Computed values

ZrBr₂I₂ (No. 15), neutral V_Zr, supercell of 30 atoms
functional: M11
calculated highest occupied to lowest unoccupied eigenvalue gap: 5.705 eV

La₃Ir₈In (No. 160), Ga_In, 1 out of 4
functional: r2SCAN+SOC
DOS near EF (about ±0.4 eV): 0.833 states/eV per atom

LuCuO₃ (No. 62)
functional: DFT-PBEsol
softest optical mode frequency at q = 0 (negative if unstable): 75.80 1/cm

Ag₇AuAl₂Sb (No. 8)
functional: DFT-r2SCAN
unit-cell edge length a: 14.77 Å
unit-cell parameter b: 4.069 Å
unit-cell parameter c: 6.739 Å
density ρ: 9.639 g/cm³
average nearest-neighbor distance: 2.770 Å
lattice parameter β (conventional cell): 106.4 deg

cobaltite (CoAsS), (010) face, slab thickness = 16.5 Å
functional: PBEsol+U
IP: 5.03 eV

VCo₃, (0001)-cut slab, about 14 Å thick, with iron in place of the outermost cobalt
functional: DFT-PBEsol
remark: doubtful
WF: 5.39 eV

Hf₃RhCo₂Al₃ (No. 189), (101̄0) face, slab thickness = 5.9 Å
functional: HSE12s
calculated band-gap energy: 0.00 eV

Pt₄Au (No. 87), (100) face, slab thickness = 9.4 Å
functional: DFT-PBEsol
DOS near EF (about ±0.2 eV): 1.624 states/eV per atom

Ca₅In (No. 2)
functional: DFT-PBEsol
calculated band-gap energy: 0.00 eV

Mn6FeCo5 (Immm), (001) surface, 5.9 Å film
functional: DFT-r2SCAN
DOS near EF (about ±0.2 eV): 0.668 states/eV per atom
spin polarisation of the electronic states near the Fermi level: -44.00 %
highest spin magnetic moment among all atomic sites: 3.720 μ_B

NbFe₃Ga₂ (No. 164), (101̄0) face, slab thickness = 10.7 Å
functional: DFT-PBEsol
average nearest-neighbor distance: 2.436 Å
film thickness (nucleus to nucleus): 9.558 Å
shortest interatomic distance: 2.365 Å

SrAuCuGe2 (I-4m2), Si substituting for Ge, 1 in 10
functional: DFT-r2SCAN
substitutional energy: -0.04 eV

Pd5Au (C2/m), (010) surface, 16.6 Å film
functional: r2SCAN+SOC
remark: doubtful
DOS near EF (about ±0.2 eV): 1.810 states/eV per atom

Ti₄GaC₂ (No. 63)
functional: r2SCAN+SOC
DOS near EF (about ±0.4 eV): 0.485 states/eV per atom

LaNi₂O₄ (No. 15), Ba_La, 1 out of 4
functional: DFT-r2SCAN
substitutional energy: 3.12 eV

Ti₈AlC₄ (No. 87), neutral V_Ti (site 2 of 2), 26-atom host supercell, chemical potentials taken from the elemental phases
functional: DFT-r2SCAN
formation energy: 4.83 eV

RbMnVBr₆ (No. 149), (112̄0) face, slab thickness = 10.0 Å
functional: vdW-DF-cx
IP: 5.34 eV

Ba₆ZrO₈ (No. 225)
functional: SevenNet-l3i5 (machine-learned potential)
mean atomic volume: 21.6 Å^3/atom

W₂Ru₃Co₃ (No. 187), neutral V_W (site 1 of 2), supercell of 24 atoms
functional: DFT-r2SCAN
average outward breathing displacement of the defect's nearest neighbours: -0.038 Å
largest host-atom relaxation distance: 0.065 Å

La₈Ir₃RhAu₃ (No. 166), neutral V_Ir, supercell of 30 atoms
functional: MS0
DOS near EF (about ±0.4 eV): 0.674 states/eV per atom

MgZrAuIn (No. 216)
functional: SOGGA
calculated band-gap energy: 0.00 eV

Pd₂Sn₃ (No. 194)
functional: DFT-HSE06
DOS near EF (about ±0.2 eV): 0.270 states/eV per atom

KB₂SbO₆ (No. 148), neutral Liᵢ, supercell of 40 atoms
functional: BLYP
total magnetization of the cell: 0.998 μ_B
highest spin magnetic moment among all atomic sites: 0.253 μ_B

ordered Mg₂.₅Zn₀.₅In (No. 12), Cd_In, 1 out of 8
functional: DFT-HSE06
remark: doubtful: it includes the strain energy of another functional's geometry
substitutional energy: 0.02 eV

anatase-type ZrO2 (I41/amd), (110) surface, 5.7 Å film
functional: rigid-ion Morse (force field)
E_surf: 2.64 J/m^2
experimental value: ZrO2 (monoclinic, P21/c): mean surface energy = 2.9 J/m² (surface enthalpy, hydrated surface, averaged over facets, calorimetry on nanoparticles)

ordered In₀.₅Ga₀.₅S (No. 11), (100) face, slab thickness = 12.7 Å
functional: r2SCAN+D3(BJ)-ATM
calculated band-gap energy: 1.17 eV

Pd₂Ni₆N, (111)-cut slab, with a thickness of about 8 Å, orientation given in the ordered crystal's own axes
functional: PBEsol+DMFT
calculated band-gap energy: 0.00 eV

Hg2NiTeO6 (R-3)
functional: DFT-PBEsol
remark: not the ground state
DOS near EF (about ±0.4 eV): 0.276 states/eV per atom
spin polarisation of the electronic states near the Fermi level: -58.44 %
highest spin magnetic moment among all atomic sites: 1.552 μ_B

Cs3AuO (P63/mmc), (10-10) surface, 20.1 Å film
functional: DFT-HSE06
electron affinity (EA): 1.16 eV

HgS (No. 31), (100) face, slab thickness = 3.8 Å
functional: DFT (LDA)
IP: 5.52 eV
experimental value: HgS (phase not stated): ionisation energy = 5.9 eV (photoelectric threshold)

Ir5Rh3 (Cmmm)
functional: r2SCAN+SOC
DOS near EF (about ±0.4 eV): 1.045 states/eV per atom

NiVO₄ (No. 15), (110) face, slab thickness = 13.6 Å
functional: BLYP
remark: doubtful: the run may have ended in a false, metastable or unconverged electronic or spin state
WF: 7.29 eV